bare W(110), reaction HfCp(NMe2)3 → Hf(C5H5)(NMe2)2* + NMe2* (HfCp(NMe2)3 = (cyclopentadienyl)tris(dimethylamido)hafnium) at a full inhibitor layer of methanethiol (bound by MeSH → CH3S* + ½ H2; 8.1 per nm²), less one molecule per cell,, 1.48 nm² cell by rev-vdW-DF2//r²SCAN+rVV10 (remark: not checked against measurements; from a constrained structure, not a true saddle; its electronic state is in doubt; the reference layer relaxed to a lower form) -> activation barrier (from the adsorbed state) 5.05 eV
a-InGaZnO4 (cooling rate 270 K/ps), O atom (bonded to 1 Ga and 2 Zn at 1.83 to 1.92 Å), defect-free, quenched sample 1 by r²SCAN (remark: such values missed their lab check; a learned potential made the glass) -> quadrupole coupling C_Q of ¹⁷O 4.83 MHz, field-gradient asymmetry η 0.64
copper dialuminide (CuAl2) (space group I4/mcm), germanium diffusing by the vacancy mechanism, on Al's site, paired with a vacancy of Al by r²SCAN -> magnetic moment of Ge (in the lowest state) 0.0 μB, relaxation volume (in the lowest state) -2.1 Å³, shortest Ge-Cu distance (in the lowest state) 2.54 Å, shortest Ge-Al distance (in the lowest state) 2.59 Å
reaction [Cu(H2O)4]⁺ + C2H3N3 ⇌ [Cu(C2H3N3)(H2O)2]⁺ + 2 H2O in water, ligand, in any protonation state: 1,2,3-triazole by r²SCAN-D4/SMD//B3LYP-D4 with 12 explicit outer waters (remark: the same calculation in ωB97M-V/SMD missed its lab check; the method's mean absolute error on like measurements is 1.9 log units) -> log10 of the binding constant at 25 °C 5.9
elementary step CH2CH2OH* + O* → CHCH2OH* + OH* on Ru(0001) by r²SCAN+rVV10//rev-vdW-DF2 (remark: not checked against measurements) -> reaction energy (each species adsorbed separately) 0.51 eV
Si(110), with one F on each top Si atom, etch step (*Si)(*SiF)2SiF + HF(g) → (*Si)(*SiF)SiF2 + *SiHF (HF breaking the Si-Si chain bond), 1.25 nm² cell by HSE06-D3(BJ)//r²SCAN+rVV10 (remark: its k-points omit Γ, so the gap may be too wide) -> theoretical gap of the thin slab with its surface states (before the step) 2.43 eV, highest occupied level of the slab (before the step, relative to vacuum) -7.38 eV, lowest unoccupied level of the slab (before the step, relative to vacuum) -4.95 eV, theoretical gap of the thin slab with its surface states (at the transition state) 2.39 eV, theoretical gap of the thin slab with its surface states (with the products adsorbed) 2.44 eV
MoF6(a) + H(a) → MoF5(a) + HF(a) step on a β-Mo2N(001) slab with both Mo and N in the terminating layer by RPBE//rev-vdW-DF2 (remark: the saddle has no imaginary mode on a rigid slab; a lower path, on which other bonds change too, may exist) -> activation barrier from the separately adsorbed reactants 1.28 eV
wurtzite-type Al0.83Sc0.17N with yttrium substituted on 4.17% of the cation sites, stress-free, one quasi-random Al38Sc8Y2N48 cell, single domain by HSE (remark: the same calculation in r2SCAN+rVV10 missed its lab check) -> piezoelectric constant d33 11.5 pm/V, piezoelectric constant d31 -4.5 pm/V, piezoelectric constant d15 -3.0 pm/V, piezoelectric constant d33,f of a clamped film (along c) 7.34 pm/V
hydroxylated α-Al2O3(0001) surface with 15.3 bridging OH groups per nm², gain peak (mostly the antisymmetric deformation of CH3 bonded to N) in the infrared difference spectrum (after less before, reacting groups only, field normal to the surface, 20 cm-1 line width) of the step O-H* + SiMe2(NMe2)2 → O-SiMe2(NMe2)* + HNMe2, 1.4 nm² cell by r²SCAN+rVV10 (remark: such values missed their lab check in r2SCAN+rVV10; the product may have lower forms) -> harmonic wavenumber 1506 cm-1
epsilon-zirconium(II) hydride by rev-vdW-DF2 (remark: not checked against measurements) -> formation energy -0.60 eV per atom [expt.: formation enthalpy -40.5 kcal/mol (298 K, decomposition pressures)]
gas-phase dissociation LaCl2(NEtMe) → LaCl(NEtMe) + Cl by ωB97M-V//ωB97X-D3(BJ) (remark: not checked against measurements) -> bond dissociation energy at 0 K 5.52 eV
bare TiC(100), etch step HF(g) → F (on 1 Ti) + H (on 1 C) (HF breaking its H-F bond), 1.21 nm² cell by r²SCAN+rVV10 -> zero-point correction to the activation barrier (from the adsorbed state) -0.08 eV, zero-point correction to the transition-state energy (relative to the separated reactants) -0.05 eV, zero-point correction to the adsorption energy before reaction 0.03 eV, zero-point correction to the reaction energy (from the separated reactants to the product) 0.01 eV
tetragonal polymorph of Hf0.5Zr0.5O2 (P42/nmc) with titanium replacing 12.5% of the host cations, clamped to the polar phase's (111) plane at 0% biaxial strain, in its own lowest orientation, one quasi-random Hf14Zr14Ti4O64 cell by HSE06 on r²SCAN+rVV10 geometries (remark: not checked against measurements; the tetragonal cell is distorted, and is tetragonal only on average) -> theoretical band gap (counting any defect levels) 4.87 eV
single gas-phase pair of neutral Al and Sb atoms, lowest electronic state found, spin-unrestricted by scalar-relativistic r²SCAN -> net number of unpaired spins (0.2 Å apart) 0.00, net number of unpaired spins (0.25 Å apart) 0.00, net number of unpaired spins (0.3 Å apart) 2, net number of unpaired spins (0.35 Å apart) 2, net number of unpaired spins (0.45 Å apart) 2, net number of unpaired spins (0.5 Å apart) 2
added Cu atom in a-Na2Si2O5, charge +1, mean over cells by PBEsol on r²SCAN geometries (remark: not checked against measurements; a learned potential made the glass; a saddle is unconfirmed; a lower path may be missing) -> barrier to migrate 10 Å from its lowest site 1.83 eV
zincblende gallium monoarsenide, chromium atom occupying a gallium lattice site, net spin 3 μB at charge 0 and 4 μB at charge -1 by HSE (remark: such energies were too low in their lab check) -> vertical emission energy if radiative (electron capture at charge 0) 0.59 eV, vertical photoionization energy (electron release from charge -1) 0.88 eV, vertical emission energy if radiative (hole capture at charge -1) 0.47 eV, vertical photoionization energy (hole release from charge 0) 0.76 eV